Computed values

At the r2SCAN shifted to the HSE06 gap level, Rb3AgBe2F8 (P-3m1) shows an absorption threshold for vertical transitions at α = 1 μm⁻¹ of 8.25 eV, a computed excess of the optical onset over the energy gap of 2.36 eV, an absorption threshold for vertical transitions at α = 10 μm⁻¹ of 8.62 eV, a direct optical absorption coefficient α at λ = 589 nm of 0.00 per μm and an ideal solar cell efficiency η (thickness L = 0.5 μm, direct absorption) of 0.0 %.

According to r²SCAN, CeCu5Sn (Pnma) has an occupation n_5d per Ce atom of 2.6, a Ce 5d-band center vs. E_F (occupied states) of -2.97 eV, an occupation n_4f per Ce atom of 1.2, a Ce 4f-band center vs. E_F (occupied states) of -0.41 eV, an occupation n_3d per Cu atom of 9.7 and a Cu 3d-band center vs. E_F (occupied states) of -3.17 eV.

At the r²SCAN level, Ti3Ta2MoB4 (Amm2) shows a magnitude of the Mo quadrupole coupling constant of 1.57 MHz and a position of the highest-frequency peak in the molybdenum NQR spectrum of 0.471 MHz.

At the r²SCAN level, Sc3Pt (Pnma) shows a density of states at the Fermi level of 1.11 per eV per atom.

At the r²SCAN level, Ba3CaIr2O9 (P-3m1) shows a density of states at the Fermi level of 0.16 per eV per atom.

According to r2SCAN+rVV10 shifted to the HSE06 gap, Cs5NbO4F2 (Amm2) has a refractive index for 589 nm light polarised parallel to the a-axis of 1.70, a refractive index for 589 nm light polarised parallel to the b-axis of 1.70 and a n (E ∥ c, λ = 589 nm) of 1.69.

At the r2SCAN+rVV10 level, Bi6MnSe10 (R-3m) shows an electron effective mass in the ab plane of 0.15 m_e and a c-axis electron effective mass of 3.3 m_e.

According to r2SCAN+rVV10, Cs2CdSnCl6 (Fm-3m) has a position of the highest-frequency peak in the chlorine NQR spectrum of 10.6 MHz.

At the r²SCAN level, Tl3Mg2PaS6 (C2/m) shows a cell volume per atom of 24.3 A^3/atom.

At the r²SCAN level, Sr2Cu12Zn5 (R-3m) shows a ρ × λ (worst axis) of 13.9 ×10⁻¹⁶ Ω m².

At the r²SCAN level, Mo2Ir3Zn (P4/mmm) shows an interband ε_2 at 0.5 eV of 50, an interband ε_2 at 0.75 eV of 38, an interband ε_2 at 1 eV of 41, an interband ε_2 at 1.25 eV of 33, an interband ε_2 at 1.5 eV of 34 and an interband ε_2 at 2 eV of 36.

According to r²SCAN, AgAu4 (I4/m) has a density of states at the Fermi level of 0.26 per eV per atom.

According to r2SCAN + spin-orbit coupling, brannerite-type MgV2O6 (C2/m) has a r2SCAN band gap with spin-orbit coupling of 3.00 eV.

At the r²SCAN level, La2Ir3PtAl4 (P-4m2) shows an unscreened intraband plasma energy of 3.92 eV, a smallest eigenvalue of the unscreened plasma frequency tensor of 3.44 eV, a lowest bulk plasmon energy of 15.02 eV, a fraction of incident sunlight absorbed by an opaque specimen of 43 %, a visible light transmittance of a 10 nm film of 24 % and a width of the hyperbolic region of 0.00 eV.

At the r2SCAN+rVV10 level, Fr2NaHoCl6 (Fm-3m) shows an average electron effective mass of 1.60 m_e.

According to r²SCAN, BiPdPtO6 (P-31c) has an interband ε_2 at 3 eV of 4.1 and an interband ε_2 at 5 eV of 7.4.

According to r2SCAN+U, LiBa4U3O12 (Im-3m) has a cell volume per atom of 16.6 A^3/atom.

According to r²SCAN, Ni3Pt (Pmmm) has a Ni 3d PDOS at E_F (states/eV/Ni atom) of 1.33 and a Pt 5d PDOS at E_F (states/eV/Pt atom) of 0.51.

According to r²SCAN, CuNiSe2 (P-1) has a CIE 1976 lightness of 74, an a* coordinate in CIELAB color space of -1, a CIE b* of 9 and a chroma in the CIE L*a*b* colour space of 9.

At the r²SCAN level, BaSr5Ga4 (C2/m) shows a density of states at the Fermi level of 0.70 per eV per atom.

According to r²SCAN, Zr3C2As (P63/mmc) has a reflectance at 450 nm of 42 %, a reflectance at 550 nm of 48 %, a reflectance at 633 nm of 57 % and a reflectance at 650 nm of 54 %.

According to r²SCAN, Ba16Pt3Au5 (Cm) has an average Ba Bader charge of 0.88 e, an average Pt Bader charge of -1.88 e and an average Au Bader charge of -1.68 e.

According to r²SCAN, Mg5Ir3 (Cmmm) has an interband ε_2 at 0.5 eV of 58, an interband ε_2 at 0.75 eV of 51, an interband ε_2 at 1 eV of 45, an interband ε_2 at 1.25 eV of 37, an interband ε_2 at 1.5 eV of 26 and an interband ε_2 at 2 eV of 19.

According to r2SCAN+rVV10, LaHoH2I4 (P-6m2) (remark: 4f levels left out) has a computed minimum direct band gap of 2.93 eV, a computed band gap with SOC of 2.80 eV and a computed minimum vertical band gap in the presence of SOC of 2.82 eV.